## the reactant complex of the gas-phase protolysis YCp3 + N2H4 → Y(NH2NH)Cp2 + CpH, singlet
ωB97X-D3(BJ) results
Y-C distance (bond that the reaction breaks): 2.67 Å
Y-C Mayer bond order (bond that the reaction breaks): 1.37
H-N distance (bond that the reaction breaks): 1.01 Å
H-N Mayer bond order (bond that the reaction breaks): 0.98
Y-N distance (bond that the reaction forms): 2.51 Å
Y-N Mayer bond order (bond that the reaction forms): 0.36